[binary-encounter-Bethe (BEB) theory on G0W0 levels//ωB97X-D3(BJ)] gaseous Ta(NtBu)(NEtMe), name: (tert-butylimido)(ethylmethylamido)tantalum (remark: not checked against measurements): total electron-impact ionization cross section at 50 eV = 31.3 Å², total electron-impact ionization cross section at 70 eV = 32.4 Å², total electron-impact ionization cross section at 100 eV = 31.0 Å², total electron-impact ionization cross section at 200 eV = 24.2 Å², total electron-impact ionization cross section at 500 eV = 14.0 Å², total electron-impact ionization cross section at 1000 eV = 8.45 Å²
[binary-encounter-Bethe (BEB) theory on G0W0 levels//ωB97X-D3(BJ)] gaseous PdCp(OH), name: (cyclopentadienyl)(hydroxo)palladium (remark: not checked against measurements; a ground state's spin is unsure): total electron-impact ionization cross section at 50 eV = 19.3 Å², total electron-impact ionization cross section at 70 eV = 20.5 Å², total electron-impact ionization cross section at 100 eV = 20.2 Å², total electron-impact ionization cross section at 200 eV = 16.4 Å², total electron-impact ionization cross section at 500 eV = 9.88 Å², total electron-impact ionization cross section at 1000 eV = 6.05 Å²
[binary-encounter-Bethe (BEB) theory on G0W0 levels//ωB97X-D3(BJ)] gaseous Ir(C2H4), name: (ethylene)iridium (remark: not checked against measurements): total electron-impact ionization cross section at 50 eV = 14.5 Å², total electron-impact ionization cross section at 70 eV = 14.8 Å², total electron-impact ionization cross section at 100 eV = 14.1 Å², total electron-impact ionization cross section at 200 eV = 11.0 Å², total electron-impact ionization cross section at 500 eV = 6.37 Å², total electron-impact ionization cross section at 1000 eV = 3.84 Å²
[binary-encounter-Bethe (BEB) theory on G0W0 levels//ωB97X-D3(BJ)] gaseous Ru(MeCp)H, name: hydrido(methylcyclopentadienyl)ruthenium (remark: not checked against measurements): total electron-impact ionization cross section at 50 eV = 22.3 Å², total electron-impact ionization cross section at 70 eV = 23.1 Å², total electron-impact ionization cross section at 100 eV = 22.3 Å², total electron-impact ionization cross section at 200 eV = 17.6 Å², total electron-impact ionization cross section at 500 eV = 10.3 Å², total electron-impact ionization cross section at 1000 eV = 6.21 Å²
[binary-encounter-Bethe (BEB) theory on G0W0 levels//ωB97X-D3(BJ)] gaseous BaF, name: barium monofluoride (remark: not checked against measurements; too low, as an outer core shell is left out): total electron-impact ionization cross section at 50 eV = 6.94 Å², total electron-impact ionization cross section at 70 eV = 6.49 Å², total electron-impact ionization cross section at 100 eV = 5.83 Å², total electron-impact ionization cross section at 200 eV = 4.31 Å², total electron-impact ionization cross section at 500 eV = 2.47 Å², total electron-impact ionization cross section at 1000 eV = 1.49 Å²
[binary-encounter-Bethe (BEB) theory on G0W0 levels//ωB97X-D3(BJ)] gaseous ZrMeF, name: fluoro(methyl)zirconium (remark: not checked against measurements; a ground state's spin is unsure): total electron-impact ionization cross section at 50 eV = 10.1 Å², total electron-impact ionization cross section at 70 eV = 10.4 Å², total electron-impact ionization cross section at 100 eV = 10.1 Å², total electron-impact ionization cross section at 200 eV = 7.99 Å², total electron-impact ionization cross section at 500 eV = 4.74 Å², total electron-impact ionization cross section at 1000 eV = 2.89 Å²
[binary-encounter-Bethe (BEB) theory on G0W0 levels//ωB97X-D3(BJ)] gaseous SiMe2Ph, name: dimethyl(phenyl)silicon (remark: not checked against measurements): total electron-impact ionization cross section at 50 eV = 23.7 Å², total electron-impact ionization cross section at 70 eV = 24.5 Å², total electron-impact ionization cross section at 100 eV = 23.4 Å², total electron-impact ionization cross section at 200 eV = 18.1 Å², total electron-impact ionization cross section at 500 eV = 10.4 Å², total electron-impact ionization cross section at 1000 eV = 6.26 Å²